Calculated properties

PBEsol gives neutral antisite hafnium on the lanthanum sublattice in tetragonal LaHf2Ir2 (I4/mmm) (25-atom supercell) an electronic DOS in a window of about ±0.4 eV centered on the Fermi energy of 0.792 states/eV per atom.
r2SCAN gives a chlorine substitutional on oxygen (next to 1 Ni) in tetragonal NiBi2O6 (P42/mnm) (on 1 of 24 sublattice sites) a length of lattice vector a of 4.872 angstrom, a unit cell dimension c of 9.848 angstrom, an avg. dopant–NN distance of 2.195 angstrom and a relative change in mean atomic volume of 3.496 %.
r2SCANh predicts that tetragonal Sn3Ge5S2Se4Te2 (I4mm) (remark: doubtful: it includes the strain energy of another functional's geometry) has a Sn4SSe2Te–Ge4SSe2Te mixing energy (P4mm endmembers as reference) of -15.56 meV/atom.
HSE03+SOC predicts that the (110) cubic RhNiAl2 surface (Fm-3m) (4.1 Å thick film) has an electronic DOS in a window of about ±0.2 eV centered on the Fermi energy of 0.500 states/eV per atom.
HSE06 gives the (10-11) rhombohedral In6Al7 surface (R-3m) (9.5 Å thick film) a vacuum work function of 4.0 eV.
HSE06 predicts that a niobium substitutional on indium (site 1 of 2) in super-Cmcm indium antimonide (on 1 of 12 sublattice sites) (remark: doubtful: it includes the strain energy of another functional's geometry) has a substitution energy E_sub of 1.5 eV.
N12 gives a titanium substitutional on chromium in monoclinic Ca2CrTaO6 (C2/m) (on 1 of 4 sublattice sites) (remark: not the ground state; doubtful: it includes the strain energy of another functional's geometry) a substitution energy E_sub of -2.3 eV.
PBEsol+D3(BJ) gives tetragonal RbTl4AgO2S (P4/mmm) a calculated E_g of 0.0 eV.
r2SCAN predicts that the (100) tetragonal TiMnO4 surface (I-4m2) (3.7 Å thick film) has an electron affinity of 5.8 eV.
LDA gives the (010) monoclinic InAlSe2 surface (Cc) (4.3 Å thick film) a VBM depth below vacuum of 5.2 eV.
rMS-RPBEl gives monoclinic YSc3Al4O12 (Pm) a direction-averaged hole mass m_h (harmonic mean) of 1.096 m0.
MACE-MPA-0 (machine-learned potential) predicts that rhombohedral Rb2K2CdP2 (R-3m) has an atomic volume of 39 Å3/atom.
vdW-DF3-opt1 predicts that As substituting for B in CuBS2 (I-42d) (1 in 10) has a substitution energy E_sub of 2.7 eV.
PBEsol predicts that the (100) tetragonal In4GaAs4Sb surface (I-4m2) (6.5 Å thick film) has a surface formation energy of 0.6 J/m2.
HSEsol gives CaCuW2O8 (P-1) (remark: doubtful) a calculated maximum bandgap in the neighbourhood of the Fermi energy of 2.972 eV.
BEEF-vdW predicts that tetragonal Ti2CoAl (I4/mmm) has an electronic DOS in a window of about ±0.4 eV centered on the Fermi energy of 1.056 states/eV per atom, a spin polarization near the Fermi level of 6.27 % and a maximum site-projected spin moment of 0.628 Bohr magnetons.